Ag3BiTe4 in #12 was studied in r²SCANh, where its net magnetization equals 0.00 μB per atom.
Within r2SCAN meta-GGA, the (102) surface of ZnGa2SnP4 in I-42m is found to have an IP of 5.44 eV.
Within the study of a defect in HSE06 (on r²SCAN+rVV10's structures), interstitial H in Sr4ZrN4 in P-1 is found to have a HSE06 defect acceptor level above the VBM of 1.44 eV, a HSE06 depth of the defect's deepest level from the nearer band edge of 0.35 eV and a HSE06 donor level of H_i below the conduction band minimum of 0.35 eV.
Within r2SCAN meta-GGA, Pd7TlGe2 in #139 is found to have an incompressibility of 152 GPa.